First-principles data

SG4 run on Ag2CuSnS4 (I-4), As replacing S (As(S)), with 6.25% arsenic finished: mean density of states in a window of roughly ±0.4 eV centred on E_F = 0.524 states/eV per atom
mBEEF run on Nb2WS5Se (Cm) finished: mean density of states in a window of roughly ±0.4 eV centred on E_F = 0.577 states/eV per atom
BEEF-vdW run on Ti6InBi (Amm2) finished: mean density of states in a window of roughly ±0.4 eV centred on E_F = 1.336 states/eV per atom
r2SCAN meta-GGA run on Ta2Si (I4/mcm), Sn replacing Si (Sn(Si)), 1-in-8 replacement finished: mean density of states in a window of roughly ±0.4 eV centred on E_F = 0.560 states/eV per atom
r2SCAN meta-GGA run on NbMoSi (Pnma), neutral Mo vacancy (V(Mo)), 24-atom simulation cell finished: mean density of states in a window of roughly ±0.4 eV centred on E_F = 0.539 states/eV per atom
DFT (PBEsol) run on K2LaRuO6 (Fm-3m), Ba replacing K (Ba(K)), 1-in-6 replacement finished: mean density of states in a window of roughly ±0.4 eV centred on E_F = 0.524 states/eV per atom
r2SCAN meta-GGA run on Sc2RuBi (P4/mmm) finished: mean density of states in a window of roughly ±0.4 eV centred on E_F = 0.342 states/eV per atom
r²SCAN-L run on FeCo2NiSe6 (R3), Pt replacing Co (Pt(Co)) (site 2 of 2), 1-in-6 replacement finished: mean density of states in a window of roughly ±0.4 eV centred on E_F = 0.639 states/eV per atom
r2SCAN meta-GGA run on Fe3CoNi8 (Cmmm) finished: mean density of states in a window of roughly ±0.4 eV centred on E_F = 0.520 states/eV per atom, spin polarisation near the Fermi level = -47.80 %, highest spin magnetic moment among all atomic sites = 3.150 Bohr magnetons
r2SCAN meta-GGA run on La3Pt4 (R-3), Y replacing La (Y(La)), 1-in-12 replacement finished: mean density of states in a window of roughly ±0.4 eV centred on E_F = 0.473 states/eV per atom
WC run on HfFe5 (F-43m) finished: mean density of states in a window of roughly ±0.4 eV centred on E_F = 0.907 states/eV per atom, spin polarisation near the Fermi level = -27.61 %, highest spin magnetic moment among all atomic sites = 2.813 Bohr magnetons
DFT-LDA run on TiCo2Ni3Al4 (P4mm), Pb replacing Al (Pb(Al)) (site 3 of 4), 1-in-16 replacement finished: mean density of states in a window of roughly ±0.4 eV centred on E_F = 0.695 states/eV per atom
vdW-DF3-opt1 run on Au (Fm-3m), Ru substituting for Au, 1 in 27 finished: mean density of states in a window of roughly ±0.4 eV centred on E_F = 0.443 states/eV per atom
HISS run on Hf2AsP (P63/mmc) finished: mean density of states in a window of roughly ±0.4 eV centred on E_F = 0.194 states/eV per atom
DFT-LDA run on VO2 (I4/m) finished: mean density of states in a window of roughly ±0.4 eV centred on E_F = 0.516 states/eV per atom, spin polarisation near the Fermi level = 80.85 %, highest spin magnetic moment among all atomic sites = 0.982 Bohr magnetons
r2SCAN meta-GGA run on BaSrMgZnN (Pmmm) finished: mean density of states in a window of roughly ±0.4 eV centred on E_F = 0.642 states/eV per atom
HSEsol run on BaPdP (P-6m2) (remark: doubtful) finished: mean density of states in a window of roughly ±0.4 eV centred on E_F = 0.548 states/eV per atom
HSE06 hybrid DFT run on Ti5Ni7 (P-3m1), Pd replacing Ni (Pd(Ni)) (12-fold site), 1-in-21 replacement finished: mean density of states in a window of roughly ±0.4 eV centred on E_F = 0.790 states/eV per atom
r²SCAN+SOC run on TiVMo2N4 (P-6m2) finished: mean density of states in a window of roughly ±0.4 eV centred on E_F = 0.389 states/eV per atom
TM run on NbMo3 (P4/mmm), Hf substituting for Nb, 1 in 8 finished: mean density of states in a window of roughly ±0.4 eV centred on E_F = 0.559 states/eV per atom
r²SCAN+rVV10+SOC run on Mg2Pt5Sb (Pbam), Sn replacing Sb (Sn(Sb)), 1-in-4 replacement finished: mean density of states in a window of roughly ±0.4 eV centred on E_F = 0.320 states/eV per atom
HSE06 hybrid DFT run on La2Rh3ZnP4 (P-4m2), Li substituting for Zn, 1 in 4 finished: mean density of states in a window of roughly ±0.4 eV centred on E_F = 0.286 states/eV per atom
mBEEF run on WPtAl (I-4m2), neutral C interstitial (C(i)), 24-atom simulation cell finished: mean density of states in a window of roughly ±0.4 eV centred on E_F = 0.497 states/eV per atom
rVV10 run on CrAl (P4/nmm) finished: mean density of states in a window of roughly ±0.4 eV centred on E_F = 0.592 states/eV per atom